First-principles data

Within r2SCAN, Ga_Hf–W_Hf in hafnium zirconate (HfZrO4) (space group Pc) (ferroelectric orthorhombic phase with alternating (001) planes of Hf and Zr, q = +1) (remark: such values missed their lab check) is found to have an initial-state O 1s core-level shift ΔE_B with respect to the perfect crystal for the atom at 3.8 Å from the defect centre of -0.01 eV.